Q: What does MACE-MPA-0 (machine-learned potential) give for Ag₈Pb [I4/mmm] (remark: without LO-TO splitting)?
A: The highest zone-center phonon frequency is 126 cm⁻¹.

Q: What does SevenNet-l3i5 (machine-learned potential) give for Nb₄VRu₅ [P4/mmm] (remark: without LO-TO splitting)?
A: The highest zone-center phonon frequency is 233 cm⁻¹.

Task: estimate the EAM (force field) result for Ta₆AgAu [Pm-3] (remark: without LO-TO splitting).
Answer: highest zone-center phonon frequency 198 cm⁻¹

Q: What does PBEsol give for AgPS₃ [Immm] (remark: doubtful: it relaxed to a cell whose proportions differ from the given one's by over 8%; without LO-TO splitting)?
A: The highest zone-center phonon frequency is 614 cm⁻¹.

Task: estimate the PET-OMAD-S (machine-learned potential) result for IrRh₆Zn [P4/mmm] (remark: without LO-TO splitting).
Answer: highest zone-center phonon frequency 234 cm⁻¹

Task: estimate the r2SCAN result for K₂PdCd₂Cl₈ [C2/m] (remark: without LO-TO splitting).
Answer: highest zone-center phonon frequency 338 cm⁻¹

Q: What does MACE-MPA-0 (machine-learned potential) give for SrPdCuZn [R3m] (remark: without LO-TO splitting)?
A: The highest zone-center phonon frequency is 184 cm⁻¹.

Q: What does PBEsol give for Sc₂Hf₃Fe [P6₃/mmc] (remark: without LO-TO splitting)?
A: The highest zone-center phonon frequency is 261 cm⁻¹.

Task: estimate the EAM (force field) result for AlMo₃ [Immm] (remark: without LO-TO splitting).
Answer: highest zone-center phonon frequency 315 cm⁻¹

Task: estimate the PET-MAD-S 1.6 (machine-learned potential) result for SrGeF₆ (strontium hexafluorogermanate) [R-3m] (remark: without LO-TO splitting).
Answer: highest zone-center phonon frequency 638 cm⁻¹

Q: What does MACE-MPA-0 (machine-learned potential) give for Mg₂AlTaO₆ [R3] (remark: without LO-TO splitting)?
A: The highest zone-center phonon frequency is 788 cm⁻¹.

Q: What does PBEsol give for RbAuSe [Cmcm] (ε_biax = +1% in the (001) plane) (remark: without LO-TO splitting)?
A: The highest zone-center phonon frequency is 236 cm⁻¹.